DFT results

DFT-r2SCAN gives Rh2Cd3AuZn6 intermetallic [I4mm] a formation enthalpy of -0.17 eV atom⁻¹.